Computed values

Within DD-r2SCAN, Na at the Ga position in wurtzite GaN (net spin moment: 3 μB for charge +1, 2 μB for charge 0) (remark: the spin is unsure) is found to have a transition level above valence band (+1/0) of 0.72 eV and a transition level below conduction band (+1/0) of 2.97 eV.

Within HSE06, Li at the Zr position in m-ZrO$_2$ (net spin moment: 1 μB for charge 0, 0 μB for charge -1) is found to have a transition level above valence band (0/-1) of 1.61 eV and a transition level below conduction band (0/-1) of 3.68 eV.

a single extra Cu atom in B- and P-containing silicate glass (BPSG) with 3 B and 2 P per 14 Si (mean of per-cell minimum-energy sites) was studied in PBEsol on r2SCAN geometries (remark: not checked against measurements; the glass is a bond-switching model; inside a band), where its transition level above valence band (+2/+1) equals -0.24 eV.

Within r2SCAN, the complex formed by N at the O position and a vacant In site in ZnGaInO$_4$ (space group P2/m, monoclinic) (ordered-cation model, ground-state structure for each q) (remark: depends on the cell's size; not checked against measurements) is found to have a transition level above valence band (+2/+1) of 1.24 eV, a pressure coefficient of the transition level's height above the valence band (+2/+1) of -48 meV/GPa and a pressure coefficient of the transition level's depth below the conduction band (+2/+1) of 68 meV/GPa.

Within rev-vdW-DF2, substitutional tungsten on the sulfur sublattice of an unsupported 2H-WS$_2$ monolayer at 4% tensile biaxial strain (remark: such values missed their lab check) is found to have a transition level above valence band (+1/0) of -0.08 eV, a transition level below conduction band (+1/0) of 1.09 eV, a transition level relative to the vacuum level (+1/0) of -5.82 eV, a transition level above valence band (0/-1) of 1.09 eV, a transition level below conduction band (0/-1) of -0.09 eV and a transition level relative to the vacuum level (0/-1) of -4.64 eV.

Within r2SCAN with HSE06 band edges + a polaron self-interaction correction, Sc on Zr's site in ZrSiO4 (space group I41/amd) (remark: less sure for a partly filled d or f shell; a charge may not be stable; the host's gap may be too narrow; this method missed its lab check) is found to have a transition level above valence band (0/-1) of 0.88 eV and a transition level below conduction band (0/-1) of 5.56 eV.

interstitial Se inside the layer in free-standing monolayer GaSe was studied in r2SCAN+rVV10 (remark: such values missed their lab check), where its transition level above valence band (0/-1) equals 2.64 eV, its transition level below conduction band (0/-1) equals -0.05 eV, its transition level relative to the vacuum level (0/-1) equals -3.44 eV, its transition level above valence band (-1/-2) equals 2.81 eV, its transition level below conduction band (-1/-2) equals -0.22 eV and its transition level relative to the vacuum level (-1/-2) equals -3.27 eV.

The complex formed by Al at the Zr position and C at the O position in ZrHfO$_4$ (space group Pc, monoclinic) (chemically ordered alloy, most stable configuration at every charge state) was studied in r2SCAN (remark: the pair may not be bound; its two charges lie on unlike sites or axes; not checked against measurements), where its transition level above valence band (0/-3) equals 2.82 eV, its pressure coefficient of the transition level's height above the valence band (0/-3) equals 7 meV/GPa and its pressure coefficient of the transition level's depth below the conduction band (0/-3) equals 6 meV/GPa.

single S vacancy in a freestanding GaS monolayer was studied in r2SCAN+rVV10 (remark: such values missed their lab check), where its transition level above valence band (+2/+1) equals -0.47 eV, its transition level below conduction band (+2/+1) equals 3.27 eV, its transition level relative to the vacuum level (+2/+1) equals -6.96 eV, its transition level above valence band (+1/0) equals 0.12 eV, its transition level below conduction band (+1/0) equals 2.68 eV and its transition level relative to the vacuum level (+1/0) equals -6.37 eV.

Pb on Mg's site in MgO (space group Fm-3m) was studied in HSE06 (remark: spin-orbit coupling matters here, and is left out; a charge may not be stable; the host's gap may be too narrow), where its transition level above valence band (+2/+1) equals 2.89 eV, its transition level below conduction band (+2/+1) equals 3.65 eV, its transition level above valence band (+1/0) equals 3.10 eV and its transition level below conduction band (+1/0) equals 3.44 eV.

Within HSE06 on r2SCAN geometries, an Fe atom inserted into amorphous SiO$_2$ (mean of per-cell minimum-energy sites) (remark: not checked against measurements; a learned potential made the glass) is found to have a transition level above valence band (+2/+1) of 3.58 eV, a transition level above valence band (+1/0) of 4.39 eV and a transition level above valence band (0/-1) of 6.36 eV.

N on O's site in amorphous In-Ga-Zn oxide (In:Ga:Zn = 1:2:1) (at an O site originally bonded to Ga at 1.84 Å, Zn at 1.88 Å, Ga at 1.88 Å) was studied in HSE06 (remark: a learned potential made the glass; not checked against measurements, and a related check on crystals missed; one site in one model; may include the glass's own relaxation), where its transition level above valence band (+1/-1) equals 2.35 eV.

Within r2SCAN, a B interstitial defect in m-HfO$_2$ (spin-polarized, total moment 0 μB at charge state +3 and 1 μB at charge state +2, not the lowest-energy structure but a metastable one at charge state +3) (remark: one charge is never the lowest (negative U); this method missed its lab check) is found to have a transition level above valence band (+3/+2) of 3.32 eV and a transition level below conduction band (+3/+2) of 1.27 eV.

As measured, BN (cubic, F-43m) has a defect level below the conduction band of 0.32 eV (single crystal, for S, donor, activation energy). S at the N position in hexagonal BN was studied in HSE06 (remark: the host's gap may be too narrow; this method missed its lab check), where its transition level above valence band (+1/0) equals 4.00 eV, its transition level below conduction band (+1/0) equals 1.52 eV, its transition level above valence band (0/-1) equals 4.40 eV and its transition level below conduction band (0/-1) equals 1.11 eV.

Ta at the Al position in YAG (Al$_5$Y$_3$O$_{12}$) (Wyckoff 16a site, 6-fold coordinated by O, mean neighbour distance 1.92 Å) was studied in DD-RSH-CAM (remark: spin-orbit coupling matters here, and is left out; less sure for a partly filled d or f shell; the host's gap may be too wide), where its transition level above valence band (+2/+1) equals 5.71 eV, its transition level below conduction band (+2/+1) equals 2.38 eV, its transition level above valence band (+1/0) equals 6.71 eV and its transition level below conduction band (+1/0) equals 1.38 eV.

Within r2SCAN with HSE06 band edges, a Ti interstitial defect in 4H-SiC (space group P6$_3$mc, hexagonal) (remark: a lower state may be missing; less sure for a partly filled d or f shell; the host's gap may be too narrow) is found to have a transition level above valence band (+2/+1) of 1.96 eV, a transition level below conduction band (+2/+1) of 1.18 eV, a transition level above valence band (+1/0) of 2.82 eV and a transition level below conduction band (+1/0) of 0.32 eV.